Computed values

trigonal Mg3SeS2 (space group P-3m1) was studied in DFT-r2SCAN, where its shallow-donor binding energy in the hydrogenic effective-mass approximation equals 24.1 meV, its donor Bohr radius equals 19.0 Å and its static relative permittivity ε_r screening a point charge equals 15.5. tetragonal Mg2HgZnSe4 (space group I-42m) was studied in r²SCAN+rVV10, where its shallow-donor binding energy in the hydrogenic effective-mass approximation equals 22.7 meV, its donor Bohr radius equals 31.7 Å and its static relative permittivity ε_r screening a point charge equals 10.0. orthorhombic Mg3ZnTe4 (space group Pmm2) was studied in r²SCAN+rVV10, where its shallow-donor binding energy in the hydrogenic effective-mass approximation equals 45.3 meV, its donor Bohr radius equals 20.0 Å and its static relative permittivity ε_r screening a point charge equals 8.0. Within r²SCAN+rVV10, orthorhombic CdZn4Se4S (space group Imm2) is found to have a shallow-donor binding energy in the hydrogenic effective-mass approximation of 21.7 meV, a donor Bohr radius of 35.5 Å and a static relative permittivity ε_r screening a point charge of 9.3. Within DFT-r2SCAN, MgZn3S4 (space group P-43m) is found to have a shallow-donor binding energy in the hydrogenic effective-mass approximation of 51.0 meV, a donor Bohr radius of 17.7 Å and a static relative permittivity ε_r screening a point charge of 8.0. Within DFT-r2SCAN, monoclinic CuCdGaS3 (space group Cm) is found to have a shallow-donor binding energy in the hydrogenic effective-mass approximation of 19.2 meV, a donor Bohr radius of 36.3 Å and a static relative permittivity ε_r screening a point charge of 10.3. Within DFT-r2SCAN, orthorhombic Mg2InAsN4 (space group Pmn2_1) is found to have a shallow-donor binding energy in the hydrogenic effective-mass approximation of 39.0 meV, a donor Bohr radius of 20.1 Å and a static relative permittivity ε_r screening a point charge of 9.2. cubic spinel zinc indate was studied in DFT-r2SCAN, where its shallow-donor binding energy in the hydrogenic effective-mass approximation equals 31.0 meV, its donor Bohr radius equals 21.9 Å and its static relative permittivity ε_r screening a point charge equals 10.5. orthorhombic Sr2HfS4 (space group Pbca) was studied in DFT-r2SCAN, where its shallow-donor binding energy in the hydrogenic effective-mass approximation equals 31.1 meV, its donor Bohr radius equals 11.3 Å and its static relative permittivity ε_r screening a point charge equals 20.1. Mg4Te3S (space group Pmm2) was studied in r²SCAN+rVV10, where its shallow-donor binding energy in the hydrogenic effective-mass approximation equals 81.2 meV, its donor Bohr radius equals 12.4 Å and its static relative permittivity ε_r screening a point charge equals 7.2. tetragonal MgGa2GeN4 (space group I-42m) was studied in DFT (LDA), where its shallow-donor binding energy in the hydrogenic effective-mass approximation equals 35.3 meV, its donor Bohr radius equals 21.4 Å and its static relative permittivity ε_r screening a point charge equals 9.5. diopside (calcium magnesium disilicate) (space group C2/c) was studied in DFT-r2SCAN, where its shallow-donor binding energy in the hydrogenic effective-mass approximation equals 141.1 meV, its donor Bohr radius equals 6.6 Å and its static relative permittivity ε_r screening a point charge equals 8.0. zinc-blende gallium monoarsenide (space group F-43m) was studied in DFT-r2SCAN, where its shallow-donor binding energy in the hydrogenic effective-mass approximation equals 3.7 meV, its donor Bohr radius equals 143.2 Å and its static relative permittivity ε_r screening a point charge equals 13.6. Mg2HgS3 (space group Cmc21) was studied in DFT-r2SCAN, where its shallow-donor binding energy in the hydrogenic effective-mass approximation equals 54.3 meV, its donor Bohr radius equals 14.6 Å and its static relative permittivity ε_r screening a point charge equals 9.2. zinc-blende InP (space group F-43m) was studied in DFT-PBEsol, where its shallow-donor binding energy in the hydrogenic effective-mass approximation equals 3.2 meV, its donor Bohr radius equals 155.6 Å and its static relative permittivity ε_r screening a point charge equals 14.4. Within DFT-PBEsol, tetragonal silver gallium disulfide is found to have a shallow-donor binding energy in the hydrogenic effective-mass approximation of 18.4 meV, a donor Bohr radius of 38.3 Å and a static relative permittivity ε_r screening a point charge of 10.2. cubic Mg3ZnSe4 (space group P-43m) was studied in DFT-r2SCAN, where its shallow-donor binding energy in the hydrogenic effective-mass approximation equals 55.0 meV, its donor Bohr radius equals 17.8 Å and its static relative permittivity ε_r screening a point charge equals 7.4. Within DFT (LDA), tetragonal MgZrN2 (space group I4_1/amd) is found to have a shallow-donor binding energy in the hydrogenic effective-mass approximation of 2.1 meV, a donor Bohr radius of 69.4 Å and a static relative permittivity ε_r screening a point charge of 47.6. Within r²SCAN+rVV10, LaSe2 (space group P21/c) is found to have a shallow-donor binding energy in the hydrogenic effective-mass approximation of 9.7 meV, a donor Bohr radius of 28.3 Å and a static relative permittivity ε_r screening a point charge of 26.4. orthorhombic Ca3In2O6 (space group Pmc2_1) was studied in DFT-r2SCAN, where its shallow-donor binding energy in the hydrogenic effective-mass approximation equals 30.2 meV, its donor Bohr radius equals 15.7 Å and its static relative permittivity ε_r screening a point charge equals 15.1. Within DFT-r2SCAN, orthorhombic Ca3VN3 (space group Cmcm) is found to have a shallow-donor binding energy in the hydrogenic effective-mass approximation of 60.3 meV, a donor Bohr radius of 6.9 Å and a static relative permittivity ε_r screening a point charge of 17.5. Within r²SCAN+rVV10, tetragonal barium trisulfide (space group P-42_1m) is found to have a shallow-donor binding energy in the hydrogenic effective-mass approximation of 96.7 meV, a donor Bohr radius of 7.0 Å and a static relative permittivity ε_r screening a point charge of 11.1. Within DFT-r2SCAN, kesterite Na2ZnSnS4 is found to have a shallow-donor binding energy in the hydrogenic effective-mass approximation of 100.7 meV, a donor Bohr radius of 9.6 Å and a static relative permittivity ε_r screening a point charge of 7.6. Within DFT-r2SCAN, orthorhombic Cd2ZnS3 (space group Imm2) is found to have a shallow-donor binding energy in the hydrogenic effective-mass approximation of 29.9 meV, a donor Bohr radius of 26.5 Å and a static relative permittivity ε_r screening a point charge of 9.1.